r2SCAN meta-GGA run on Mn4P4V5 (I4/m, no. 87) finished: V 3d orbital occupancy per atom = 4.1, centre of gravity of the occupied V 3d states with respect to the Fermi energy = -2.29 eV, Mn 3d orbital occupancy per atom = 5.9, centre of gravity of the occupied Mn 3d states with respect to the Fermi energy = -2.60 eV, P 3p orbital occupancy per atom = 3.8, centre of gravity of the occupied P 3p states with respect to the Fermi energy = -5.43 eV